Simulation summary

| Crystal | Symmetry | Case | Theory | Remark | Result | measured |
|---|---|---|---|---|---|---|
| Al3 Co3 Nb1 Ta1 | P4mm, no. 99 | biaxial ε_∥ = +1%, (001) plane | MS-B86bl | - | density of states N(E) averaged over approximately E_F ± 0.2 eV 0.971 states/eV per atom; total energy per atom referenced to zero strain 1.877 meV/atom; mean biaxial stress (tension positive) 1.923 GPa | - |
| Ba1 La1 S5 Ti2 | P4/mmm, no. 123 | - | GGA-PBEsol | - | atomic volume 21 Å³ per atom | - |
| Se1 Te1 | Fm-3m, no. 225 | - | r²SCAN | - | computed E_gap 0.0 eV | Se0.5Te0.5 (alloy, P3121): optical gap = 0.75 eV (approximate, nominal composition, optical absorption) |
| C12 Zr1 | Fm-3m, no. 225 | - | r²SCAN+rVV10+SOC | - | E_form 2.2 eV atom⁻¹ | - |
| Be1 Cd3 S4 | P-43m, no. 215 | - | r²SCAN | - | bulk elastic modulus 69 GPa | - |
| Ni5GaAs | P4/mmm | - | SevenNet-0 (machine-learned potential) | - | elastic modulus C44 73.96 GPa; Hill-averaged Poisson ratio 0.380; v_L (polycrystal) 5.487 km s⁻¹; transverse elastic wave velocity in the polycrystal 2.411 km s⁻¹; Debye temperature from elastic constants 351.2 K | - |
| S3 Sc2 Y1 | P-3m1, no. 164 | -2% [11-20] uniaxial strain | r²SCAN | - | atomic volume 19 Å³ per atom | - |
| Hf1 Mo2 N4 Zr1 | R3m, no. 160 | - | r²SCAN | - | density of states N(E) averaged over approximately E_F ± 0.2 eV 0.523 states/eV per atom | - |
| C6H2B2Cl2S4 | P-1, no. 2 | - | rVV10 | - | atomic volume 17 Å³ per atom | - |
| Au2 Pb1 Sn3 | P42/mcm, no. 132 | - | LDA | doubtful: the k-mesh, or the interpolation on it, may be too coarse | density of states N(E) averaged over approximately E_F ± 0.4 eV 0.579 states/eV per atom | - |
| As4 Cd1 Ga2 Sn1 | I-42m, no. 121 | - | r²SCAN | - | lattice parameter a 5.880 Å; unit cell dimension c 11.79 Å; mass density 5.461 g/cc; nearest-neighbor distance averaged over all atoms 2.517 Å | - |
| Ba2 Cu1 Pt1 | R3m, no. 160 | biaxial ε_∥ = -1.5%, (0001) plane | r²SCAN | - | atomic volume 36 Å³ per atom | - |
| N1 Sn1 Zr3 | Cmcm, no. 63 | using the Ti3SnN cell parameters | LDA | - | density of states N(E) averaged over approximately E_F ± 0.2 eV 0.520 states/eV per atom | - |
| Pd1 Pt1 Sb4 | P4/mmm, no. 123 | - | PET-OMat-S (machine-learned potential) | - | E_form -0.3 eV atom⁻¹ | - |
| Br1 I1 N2 Sn2 | Pmm2, no. 25 | - | r²SCAN+D3(BJ) | - | atomic volume 23 Å³ per atom | - |
| C14H4S12 | P-1, no. 2 | +3% [010] uniaxial strain | r²SCAN+D3(BJ) | doubtful: the cells may differ in a second way, such as a distortion that only some of them made, so their differences needn't come from the stated change | directional harmonic mean hole mass ⟨1/m_h*⟩⁻¹ 1.436 m_e; total energy per atom referenced to zero strain 1.368 meV/atom; uniaxial stress σ (positive in tension) 0.489 GPa | - |